compound & method & remark & highest occupied level relative to the bulk VBM [eV] & lowest unoccupied level relative to the bulk conduction band minimum [eV] \\
\hline
Σ37 (610)[001] symmetric tilt grain boundary in diamond-cubic Si & PBEsol & from thin grains and few k-points, so it can be tenths of an eV off & -0.24 & 0.15 \\
Σ9 (221)[1-10] symmetric tilt grain boundary in rock-salt MgO & PBEsol & from thin grains and few k-points, so it can be tenths of an eV off & 0.71 & -1.11 \\